Calculated properties

With LAK on r2SCAN geometries, we obtain for an O atom (bonded to 1 In, 1 Ga and 2 Zn; 3.09 Å from the defect) at an O vacancy (charge +2; the missing O was bonded to 2 In and 1 Zn; nearest metals Zn at 2.0 Å, In at 2.5 Å, In at 2.6 Å, Zn at 2.8 Å and Zn at 3.0 Å) in a-InGaZnO4 obtained at a quenching rate of 270 K ps⁻¹ (remark: such values missed their lab check; a learned potential made the glass; includes a lasting rearrangement of the glass) an electric quadrupole coupling constant C_Q of the O-17 nucleus of 2.08 MHz.
With DFT (r2SCAN), we obtain for an O atom (bonded to 2 In and 2 Zn; 2.58 Å from the defect) at interstitial H (charge -1; as H on metal; nearest metals Zn at 1.6 Å, In at 2.0 Å, Zn at 2.3 Å, Zn at 2.8 Å and In at 3.3 Å) in amorphous indium zinc oxide with an atomic In:Zn ratio of 1:2 (remark: such values missed their lab check; a learned potential made the glass; usually not the lowest form at this charge) an electric quadrupole coupling constant C_Q of the O-17 nucleus of 2.33 MHz and an electric field gradient asymmetry parameter of 0.61.